Calculations on SiO2 (space group Pna21) (-0.8% uniaxial strain along [001]) with MACE-MPA-0 (machine-learned potential) yield a minimum optical phonon frequency ω_min at the Γ point (imaginary modes negative) of 98.02 1/cm. Calculations on CsLaCl4 (space group R-3m) (at 3 GPa) with WC yield a minimum optical phonon frequency ω_min at the Γ point (imaginary modes negative) of 46.55 1/cm. With GFN1-xTB (tight binding), we obtain for Ga5BN6 (space group R3) a minimum optical phonon frequency ω_min at the Γ point (imaginary modes negative) of 111.5 1/cm. Calculations on TaWO₄ (space group I4̄m2) with PET-MAD-S 1.6 (machine-learned potential) yield a minimum optical phonon frequency ω_min at the Γ point (imaginary modes negative) of 76.22 1/cm. With PET-OMat-S (machine-learned potential), we obtain for ordered GeS₁.₂₅Se₀.₅Te₀.₂₅ (space group Cm) a minimum optical phonon frequency ω_min at the Γ point (imaginary modes negative) of 39.74 1/cm. Calculations on Mg₃CuO₄ (space group C2/m) with MACE-MPA-0 (machine-learned potential) yield a minimum optical phonon frequency ω_min at the Γ point (imaginary modes negative) of 134.3 1/cm. Calculations on TaSi₅C₆ (space group P3m1) with GFN1-xTB (tight binding) yield a minimum optical phonon frequency ω_min at the Γ point (imaginary modes negative) of 63.51 1/cm. Calculations on Li₄FeF₇ (space group F4̄3m) with GGA-PBE yield a minimum optical phonon frequency ω_min at the Γ point (imaginary modes negative) of 87.38 1/cm.